DFT results

crystal	system	method	remark	result
a free-standing (100) film of 8 cation layers cut from tetragonal (P42/nmc) Hf0.5Zr0.5O2	indexed on a 3.6 × 3.6 × 5.2 Å cell, Hf and Zr in alternate planes, with 5 H2O taken up on each face per 37 Å² cell	r²SCAN+rVV10	the same calculation in HSE06 missed its lab check; some molecules are loosely bound and turn easily; sensitive to the arrangement of H; the k-mesh can miss a band edge	E_vac − E_VBM(bulk) on the side with the higher vacuum level 6.21 eV; IE from the bulk valence band edge (lower-E_vac face) 5.55 eV
unsupported (111) nanosheet comprising 3 cationic layers of orthorhombic Pca21-HfO2	polar axis ∥ c, adsorbate-free	one-shot HSE06 on r²SCAN+rVV10 orbitals and geometries	this method missed its lab check; the k-mesh can miss a band edge	ionization energy from the bulk VBM at the positive polar surface 7.58 eV; IE from the bulk valence band edge (P⁻ face) 8.76 eV
free-standing slab model of the anatase (I41/amd) TiO2 (110) surface containing 10 cation layers	unpassivated	r²SCAN+rVV10	the same calculation in HSE06 missed its lab check; the k-mesh can miss a band edge	mean bulk-based ionization potential (IP) of the top and bottom surfaces 7.27 eV
freestanding (101)-oriented monoclinic ZrO2 (P21/c) thin film with a thickness of 5 cation layers	unpassivated	r²SCAN+rVV10	the same calculation in HSE06 missed its lab check; the k-mesh can miss a band edge	mean bulk-based ionization potential (IP) of the top and bottom surfaces 6.46 eV
freestanding (001)-oriented monoclinic HfO2 (P21/c) thin film with a thickness of 6 cation layers	2×1 cell, bare, doped with 1 Ti for Hf per 53 Å² cell, dopants in the second cation layer	r²SCAN+rVV10	not checked against measurements; the k-mesh can miss a band edge	IE (dopant-side face) 7.40 eV; ionization energy I of the face farther from the dopants 7.40 eV; EEA at the dopant-side face 4.14 eV; E_vac − E_CBM at the far surface 4.15 eV; calculated Eg (counting any surface states) 3.26 eV